First-principles data

BeZnSn2As4 (I-4), interstitial H, in the growth that favours it most
functional: r²SCAN with HSE06 band edges
formation energy with Fermi level at valence band top (charge +1): 1.21 eV
formation energy with Fermi level at valence band top (charge 0): 2.32 eV
formation energy with Fermi level at valence band top (charge -1): 2.75 eV

V6C2N (P-31m), (10-11) surface, ending in V over V and C
functional: r²SCAN
tensile surface stress averaged over directions: 0.9 N/m

BaSe2 (barium diselenide) (#15), N_Se, growth conditions giving the lowest defect formation energy
functional: r²SCAN+rVV10 with HSE06 band edges
formation energy with Fermi level at valence band top (charge +1): 3.46 eV
formation energy with Fermi level at valence band top (charge 0): 4.12 eV
formation energy with Fermi level at valence band top (charge -1): 5.26 eV

B6BrCs3H12Se4 (#186), Ba_Cs
functional: HSE06
transition level above valence band (+1/-1): 4.34 eV
transition level below conduction band (+1/-1): 1.28 eV

CdZnSe2 (Pmn21), interstitial Se
functional: r²SCAN+rVV10 with HSE06 band edges
transition level above valence band (+1/0): 0.25 eV
transition level below conduction band (+1/0): 1.60 eV

ScSb3Te6 (R-3m), Mn on Sc's site
functional: r²SCAN+rVV10 with HSE06 band edges
remark: further charges may be stable
unpaired electrons (charge -1): 5

AuSn2Sr (#63), (001)-oriented surface, top layer AuSn2Sr, then AuSn2Sr
functional: r²SCAN
surface energy: 0.57 J/m²

CsF4Ti (#129), (100)-oriented surface, top layer half a plane of CsF, then F, from the bulk band edges
functional: HSE06
electron affinity: 0.81 eV

Au2BaP4 (#70), Se_P
functional: HSE06
remark: further charges may be stable
transition level above valence band (+1/0): 0.67 eV
transition level below conduction band (+1/0): 0.01 eV

Mg2GeO4 (magnesium orthogermanate) (#62), Vac_Mg, on the 4a site, fractional coordinates 0, 0, 0
functional: HSE06
transition level above valence band (-1/-2): 1.78 eV
transition level below conduction band (-1/-2): 3.69 eV

Y2Mo4O15 (P21/c), Mg on Y's site
functional: r²SCAN with HSE06 band edges
emission width at 300 K (electron capture at charge 0): 0.76 eV

CuAl0.75Ga0.25Se2 (I-42d), random alloy
functional: r²SCAN
mean nearest neighbour distances (Al–Se): 2.41 Å
mean nearest neighbour distances (Ga–Se): 2.43 Å

CdGaNO (#29), Vac_N
functional: DD-RSH-CAM
transition level above valence band (+3/+1): 1.11 eV
transition level below conduction band (+3/+1): 0.97 eV

CaSn0.25Zr0.75O3 (Pnma), random alloy
functional: r²SCAN
volume: 12.8 Å³ per atom

L12 Rh3V, (110)-oriented surface, top layer half a plane of Rh, then VRh
functional: r²SCAN
surface energy: 2.82 J/m²

AgBSe2 (#2), (001)-oriented surface, top layer Se, then Se and B, from the bulk band edges
functional: r²SCAN+rVV10
electron affinity: 4.33 eV